Computed values

Al11O15N [P1], F on O's site, site 1a at 0.5 1.0 0.25, in the growth that favours it most; r2SCAN with HSE06 band edges (remark: further charges may be stable); formation energy with the Fermi level at midgap: -0.28 eV
BiSrS2F [P4/nmm, No. 129], vacant F site, in the growth that favours it most; r2SCAN+rVV10 with HSE06 band edges (remark: By its imaginary polar vibration the perfect crystal would distort at 0 K, and these numbers are for the undistorted form); formation energy with the Fermi level at midgap: -0.07 eV
magnesium silicon phosphide [Pna21, No. 33], vacant Si site, in the growth that favours it most; r2SCAN with HSE06 band edges (remark: further charges may be stable); formation energy with the Fermi level at midgap: 2.35 eV
B-tantalum pentoxide, O self-interstitial, in the growth that favours it most; r2SCAN with HSE06 band edges; formation energy with the Fermi level at midgap: 3.00 eV
BiB2O4F [P32, No. 145], vacant Bi site, in the growth that favours it most; r2SCAN with HSE06 band edges (remark: further charges may be stable); formation energy with the Fermi level at midgap: 1.72 eV
delafossite copper scandium oxide [R-3m, No. 166], Sc self-interstitial, in the growth that favours it most; r2SCAN with HSE06 band edges; formation energy with the Fermi level at midgap: 7.28 eV
luzonite AlGa3As4 [P-43m, No. 215], O at the As position, in the growth that favours it most; r2SCAN with HSE06 band edges (remark: further charges may be stable); formation energy with the Fermi level at midgap: 3.54 eV
InAsSe3 [Cmc21, No. 36], Se on the As site, in the growth that favours it most; r2SCAN+rVV10 with HSE06 band edges (remark: further charges may be stable); formation energy with the Fermi level at midgap: 0.96 eV